Formula, Space group, Case, Method, ΔE_ads of undissociated N2 at the r²SCAN level [eV]
La3Ru2Sn3, C2/m, (100) surface, DFT (r2SCAN), -0.41
Nb7Rh, R-3m, (01-12) surface, DFT (r2SCAN), -3.17
(0001) Ba2PtZn surface, P63/mmc, -, DFT (r2SCAN), -0.45
(011) Ge3Sc2 surface, Immm, -, DFT (r2SCAN), -0.40
(10-1) Bi3Mg2Sr2 surface, C2/m, -, DFT (r2SCAN), -0.22
Mg2PtGe, P63/mmc, (0001) surface, DFT (r2SCAN), -0.42
Sr7Ge3O2, Cmmm, (010) surface, DFT (r2SCAN), -0.19
SrPtIn, Pnma, (101) surface, DFT (r2SCAN), -0.16
Ce2Mg2Zn15, R-3m, (0001) surface, DFT (r2SCAN), -0.59
(10-11) RuSc2Zn3 surface, R-3m, -, DFT (r2SCAN), -2.14
(010) Nb5Ru surface, Cmmm, -, DFT (r2SCAN), -2.70
LaNb2Ge2, I4/mmm, (001) surface, DFT (r2SCAN), -0.75
τ-MnAl, P4/mmm, (101) surface, DFT (r2SCAN), -0.20
(0001) Al6Co5 surface, P-3m1, -, DFT (r2SCAN), -0.95
CaNi4Ga2, I4/mcm, (100) surface, DFT (r2SCAN), -0.78
Sc5PSe4, I4/m, (001) surface, DFT (r2SCAN), -0.45
(100) Fe13Ga3 surface, Pm-3m, -, DFT (r2SCAN), -0.88
(301) CoNi8 surface, I4/mmm, -, DFT (r2SCAN), -0.49
Sc5Sn, Cmmm, (010) surface, DFT (r2SCAN), -4.44
Ni7RhSi8, P-1, (-111) surface, DFT (r2SCAN), -0.61
Co7Pt, Fm-3m, (111) surface, DFT (r2SCAN), -0.48
(001) AuBa2Pt surface, Amm2, -, DFT (r2SCAN), -0.17
ScCo6As4, P-6m2, (20-21) surface, DFT (r2SCAN), -0.88
Ba2CuCd, P63/mmc, (0001) surface, DFT (r2SCAN), -0.48